Simulation summary

TlCaBr3 in Cmcm; r²SCAN+rVV10 shifted to the HSE06 gap; refractive index in the long-wavelength limit: 1.97; ion-clamped dielectric constant: 3.90; n(589 nm): 2.03; Δn (long-wavelength limit): 0.010; birefringence value (Δn) at λ = 589 nm: 0.011; ν<sub>d</sub>: 24
hexagonal BSi<sub>3</sub>Ta<sub>5</sub> in P6<sub>3</sub>/mcm; r²SCAN; mean ε2 over 800–2500 nm (interband only, no Drude term): 47
tetragonal HfNiZn<sub>5</sub> in P4/mmm; r²SCAN; mean ε2 over 800–2500 nm (interband only, no Drude term): 33
rhombohedral HPRa in R3m; r²SCAN+rVV10; hole effective mass in the ab plane: 0.56 m_e; c-axis hole effective mass: 0.64 m_e